Computed values

With DFT-PBEsol, we obtain for a neutral magnesium vacancy (V_Mg) in MgPd4Sb (C2/m, #12) (36-atom supercell, elemental reference states) a defect formation enthalpy ΔHf of 2.20 eV.
Calculations on a vanadium-for-gallium substitution in MAX-phase Ti2GaN (1 out of 8) with DFT-r2SCAN yield a N(E) within ~0.4 eV of EF of 0.439 states/eV per atom, a spin polarization near the Fermi level of -2.16 %, a net spin magnetisation per cell of 2.433 Bohr magnetons and a maximum spin magnetic moment on a single atom of 2.166 Bohr magnetons.
With PET-OMAD-S (machine-learned potential), we obtain for ordered Mg0.2Cd0.6Zn0.2S0.6Se0.4 (Cm, #8) an enthalpy of formation of -0.76 eV per atom.
Calculations on Y7CoI12 (R-3) with DFT-HSE06 yield an a-axis length of 15.54 Å and a unit-cell parameter c of 10.89 Å.
With DFT-HSE06, we obtain for Sr2Ag3GaAl4 (P-4m2) a bulk modulus B of 60 GPa.
With DFT-HSE06, we obtain for the (100) surface of Pt4Pd3 (Immm) (4.1 Å film) a calculated energy band gap of 0.00 eV.
With DFT-r2SCAN, we obtain for a chlorine-for-selenium substitution (Cl_Se) in KAcSeTe (R3m, #160) (1 out of 7) (remark: doubtful) a net spin magnetisation per cell of 0.204 Bohr magnetons and a maximum spin magnetic moment on a single atom of 0.013 Bohr magnetons.
With r2SCAN-L, we obtain for Pd5Sn (Cmmm, #65) (remark: doubtful: it includes the strain energy of another functional's geometry) an enthalpy of formation of -0.32 eV per atom.
With r2SCAN+D3(BJ), we obtain for Sc4C2F3 (P-3m1) an enthalpy of formation of -2.36 eV per atom.
With DFT (LDA), we obtain for a scandium-for-titanium substitution (Sc_Ti) in TiMoMn4 (F-43m, #216) (1 out of 4) (remark: doubtful: it includes the strain energy of another functional's geometry) a substitution energy of 0.58 eV.
With DFT-PBEsol, we obtain for a bromine-for-oxygen substitution (Br_O) (site 1 of 5) in CaGe2O5 (P-1, #2) (1 out of 20) a substitution energy of 5.00 eV.
Calculations on a neutral As vacancy in La8As3P3N (R-3m) (30-atom cell, from the pure elements) with PET-MAD-S 1.6 (machine-learned potential) (remark: doubtful: this method may have relaxed the cell to another structure than the given one) yield a defect formation enthalpy ΔHf of 4.27 eV.
With DFT-HSE06, we obtain for a (1 1 1)-oriented surface of Ti2Rh6B (Fm-3m, #225) (film thickness 18.0 Å) a N(E) within ~0.2 eV of EF of 0.561 states/eV per atom.
Calculations on Ba5Sr4Mg (P4/mmm) with PET-OMat-S (machine-learned potential) yield a volume per atom of 56.8 Å³ per atom.
Calculations on a (0 0 1)-oriented surface of Au3Ag4Sn2 (C2/m, #12) (film thickness 16.7 Å) with DFT-r2SCAN yield a WF of 4.59 eV.
With DFT-r2SCAN, we obtain for a neutral silver vacancy (V_Ag) (next to 10 Ag and 2 Cr) in CrAg7 (Fm-3m, #225) (32-atom host supercell, Cr-rich regime) a defect formation enthalpy ΔHf of 1.07 eV.
With DFT-PBEsol, we obtain for Y2AgAl8 (Cmmm) a N(E) within ~0.4 eV of EF of 0.354 states/eV per atom.
With r2SCAN+rVV10, we obtain for a neutral gold antisite on the nickel site (Au_Ni) (next to 1 Au, 7 In and 3 Ni) in PdNiAuIn2 (P3m1, #156) (30-atom supercell, elemental reference states) a defect formation enthalpy ΔHf of -0.18 eV.
Calculations on Sc6RuCo (I4/mmm, #139) with DFT-PBEsol yield a min. optical phonon freq. at Γ (imag. as negative) of 123.4 cm-1.
Calculations on a (110) slab of Fe4PtNi (thickness ≈ 8 Å, indices referred to the ordered cell, Cu substituted for the outermost Fe) with HSEsol yield a calculated energy band gap of 0.00 eV.
Calculations on an arsenic-for-phosphorus substitution (As_P) in BaFe2P2O8 (R-3, #148) (1 out of 8) with vdW-DF-cx yield a net spin magnetisation per cell of 32 Bohr magnetons and a maximum spin magnetic moment on a single atom of 3.560 Bohr magnetons.
Calculations on a barium-for-strontium substitution (Ba_Sr) in CrB-type strontium monogermanide (Cmcm, #63) (1 out of 16) with DFT-HSE06 yield a substitution energy of 0.07 eV.
Calculations on Hf2TiIrO8 (Cmm2) with DFT-PBEsol yield a magnetic moment of 0.01 μB/atom.
Calculations on a neutral ruthenium interstitial (Ru_i) in La9Ru4In5 (I4/mmm, #139) (36-atom supercell, elemental reference states) with DFT-HSE06 (remark: doubtful: it includes the strain energy of another functional's geometry) yield a defect formation enthalpy ΔHf of 0.68 eV.